Calculated properties

With BEEF-vdW, we obtain for ordered Sc0.5Al0.5N (R3m) (remark: without LO-TO splitting) a highest Γ-point phonon frequency of 676 1/cm.
With GFN1-xTB (tight binding), we obtain for In2Al5As4P3 (R3m) (+1% biaxial strain in the (0001) plane) an energy relative to the unstrained structure of 1.705 meV atom⁻¹ and a mean in-plane normal stress in the tension-positive convention of 1.173 GPa.
With DFT-r2SCAN, we obtain for ordered In0.5Al0.5P0.5Sb0.5 (P2221) (cell parameters taken from InAlAsSb) a lowest zone-centre optic mode frequency (negative when imaginary) of 56.96 1/cm.
With DFT-HSE06, we obtain for ZrCdK2O4 (I-4) (remark: doubtful: it relaxed to a cell whose proportions differ from the given one's by over 8%; without LO-TO splitting) a highest Γ-point phonon frequency of 735 1/cm.
Calculations on ordered SbP0.75As1.25Al (Cm) with DFT-r2SCAN yield an average Sb-site bond length (4 nearest neighbors) of 2.870 Å.
With DFT-HSE06, we obtain for Si3Ge7 (R3m) a theoretical E_g (direct) of 1.141 eV.
Calculations on MoTi3Si2Ge2 (Pmm2) with DFT-r2SCAN yield a V/N of 15 Å^3/atom.
With PET-OMat-S (machine-learned potential), we obtain for PbIn3 (Pm-3m) an elastic stiffness constant C11 of 27.95 GPa, an elastic stiffness constant C12 of 35.25 GPa and an elastic stiffness constant C44 of 0.21 GPa.
Calculations on wolframite-type scandium orthotantalate (-1% strain applied along the [100] axis) with r2SCAN+D3(BJ) (remark: without LO-TO splitting) yield a highest Γ-point phonon frequency of 841 1/cm.
Calculations on V2Ta2CN3 (Pmm2) with vdW-DF-cx (remark: doubtful: the average over energy may be far from the value at the Fermi level itself, and can even change the other way) yield an average DOS within approximately ±0.2 eV of the Fermi level of 0.463 states/eV per atom.
Calculations on ordered CaSe0.25Te0.75 (Cmmm) with CAM-B3LYP yield a lowest zone-centre optic mode frequency (negative when imaginary) of 65.60 1/cm.
Calculations on delafossite AgInO2 (R-3m) (+2% uniaxial strain along [11-20]) with DFT (LDA) yield an energy relative to the unstrained structure of 2.287 meV atom⁻¹ and a longitudinal stress in uniaxial tension (+) or compression (−) of 2.536 GPa.
Calculations on Al5GaSbAs5 (P3m1) with GFN1-xTB (tight binding) (remark: without LO-TO splitting) yield a highest Γ-point phonon frequency of 404 1/cm.
Calculations on MgTi2Pd3 (P4/mmm) with PET-OMat-S (machine-learned potential) yield a compression modulus of 121 GPa.
Calculations on GaNi4Ta (F-43m) with BEEF-vdW yield a V/N of 13 Å^3/atom.
With BLYP+D3(BJ), we obtain for Cs2Na2HgAs2 (R-3m) a lowest zone-centre optic mode frequency (negative when imaginary) of 26.91 1/cm.